Computed values

A surface O atom (bonded to 3 Hf; 1.7 Å below the surface's top heavy atom; one of 4 alike) of bare m-HfO2(001) surface was studied in HSE06 ΔSCF on r2SCAN+rVV10 geometries (remark: its lab check passed, but had no case like this; the surface is metastable, as it has a lower form), where its core-level O 1s binding energy (from the vacuum level, calibrated to one measured line) equals 536.33 eV and its core-level O 1s binding-energy shift (relative to the substrate's own line) equals 0.28 eV.
A surface O atom (bonded to Si, and to Zr of the adsorbate; 0.4 Å below the adsorbate-free surface's top heavy atom) beside the adsorbed product of the step O-Zr(C5H5)(NMe2)2* + H2O → O-Zr(C5H5)(NMe2)(OH)* + HNMe2 (earlier: ZrCp(NMe2)3 binds at O-H and loses NMe2 as HNMe2) on α-cristobalite SiO2(101) with 4.9 single silanols per nm² (coverage 0.61 per nm²) was studied in r2SCAN ΔSCF on r2SCAN+rVV10 geometries (remark: its lab check passed, but had no case like this; the product may have lower forms), where its core-level O 1s binding energy (from the vacuum level of the adsorbate-free surface, calibrated to one measured line) equals 536.47 eV, its core-level O 1s binding-energy shift (relative to the substrate's own line) equals -1.50 eV, its initial-state part of the O 1s shift (relative to the substrate's own line) equals -0.70 eV and its final-state (screening) part of the O 1s shift (relative to the substrate's own line) equals -0.80 eV.
An O atom (in C4H10AlO; bonded to C and Al, and to Al of the surface) of reacted AlMe2(OiPr) (split into C4H10AlO (on Al and O) and CH3 (on Al)) on bare α-Al2O3(0001) (coverage 0.73 per nm²) was studied in PBEsol ΔSCF on r2SCAN+rVV10 geometries (remark: its lab check passed, but had no case like this; other products may be lower), where its core-level O 1s binding energy (from the vacuum level of the adsorbate-free surface, calibrated to one measured line) equals 537.65 eV and its core-level O 1s binding-energy shift (relative to the substrate's own line) equals 2.18 eV.
A surface O atom (bonded to 3 Zn, and to Ga of the adsorbate; 1.7 Å below the adsorbate-free surface's top heavy atom) beside reacted GaEt3 (split into C4H10Ga (on O) and C2H5 (on Ga)) on bare non-crystalline InGaZnO4 (at a coverage of 0.86/nm²) was studied in HSE06 ΔSCF on r2SCAN+rVV10 geometries (remark: its lab check passed, but had no case like this; one small patch, and a learned potential made the glass; other products may be lower), where its core-level O 1s binding energy (from the vacuum level of the adsorbate-free surface, calibrated to one measured line) equals 535.96 eV and its core-level O 1s binding-energy shift (relative to the substrate's own line) equals -0.09 eV.